Calculated properties

According to r2SCAN+rVV10 on r2SCAN geometries, cleavage along the (10-10) plane of rhombohedral LiNbO3 (R3c) (LiNbO3-type structure, a corrugated cut whose sides interlock by 0.24 Å, with O outermost on one side and Li and O on the other) (remark: not checked against measurements) has a peak traction (in rigid separation, estimated at r2SCAN's peak opening) of 37.6 GPa.
According to r2SCAN+rVV10 on rescaled PBEsol geometries, (100) cleavage through a layer of substitutional Si on Fe sites in cubic Fe (Im-3m) (Si coverage 3.22 atoms nm⁻² or 1 per 4 primitive 1×1 cells, no net cell charge, cleavage through a 1.39 Å interlayer gap) (remark: not checked against measurements) has a peak traction (in rigid separation, estimated at PBEsol's peak opening) of 33.1 GPa.
At the r2SCAN+rVV10 on r2SCAN geometries level, cleavage along the (100) plane of cubic AlN (F-43m) (split across an interplanar gap of 1.09 Å, exposing nitrogen on one face and aluminum on the opposite face) (remark: not checked against measurements) shows a peak traction (in rigid separation, estimated at r2SCAN's peak opening) of 92.2 GPa.